monoclinic InAl₇N₈ (indium aluminum nitride) [Cm, monoclinic], W on the Al site, ordered-alloy cell, site 4b, N coordination number 4, mean interatomic distance to these N atoms 1.90 Å / HSE / minimum W–N interatomic distance in charge state 0: 2.00 Å / Δr(W) from the lattice site, q = 0: 0.23 Å / minimum W–N interatomic distance in charge state -1: 2.03 Å / Δr(W) from the lattice site, q = -1: 0.27 Å
wurtzite aluminium nitride [P6₃mc, hexagonal], W on the Al site / HSE / minimum W–N interatomic distance in charge state +3: 1.86 Å / Δr(W) from the lattice site, q = +3: 0.04 Å / minimum W–N interatomic distance in charge state +2: 1.89 Å / Δr(W) from the lattice site, q = +2: 0.11 Å / minimum W–N interatomic distance in charge state +1: 1.97 Å / Δr(W) from the lattice site, q = +1: 0.20 Å
monoclinic ScAl₇N₈ (scandium aluminum nitride) [Cm, monoclinic], W on the Al site, ordered alloy, Wyckoff position 2a, coordinated by 4 N at an average distance of 1.91 Å / r²SCAN (remark: this charge state isn't settled) / minimum W–N interatomic distance in charge state 0: 2.01 Å / Δr(W) from the lattice site, q = 0: 0.27 Å